DFT results

Calculations on tetragonal ZrCoRu2B in P4/mmm with r²SCAN yield a plasma frequency ωp of 3.15 eV, a vF,rms of 3.37 ×10⁵ m/s, an electrical resistivity times electron MFP of 18.7 ×10⁻¹⁶ Ω m², a plasma frequency along the direction where it is lowest of 3.10 eV, a maximum Drude plasma frequency of 3.24 eV and a figure of merit ρλ along the optimal transport axis of 16.6 ×10⁻¹⁶ Ω m².
Calculations on orthorhombic CsTmSiS4 in P212121 with r²SCAN+rVV10 yield an energy spacing of the two uppermost valence bands of 0.00 eV.